At the r²SCAN+rVV10 level, MgSn₂GeO₄ (No. 107) (remark: doubtful: the cell and its end members may not have kept one structure) shows an energy of mixing from MgSn3O4 and MgGe3O4 in the I4mm structure of 8.597 meV/atom.

According to DFT-LDA, MgSnGe₂O₄ (No. 107) (remark: doubtful: it includes the strain energy of another functional's geometry) has an energy of mixing from MgSn3O4 and MgGe3O4 in the I4mm structure of 10.53 meV/atom.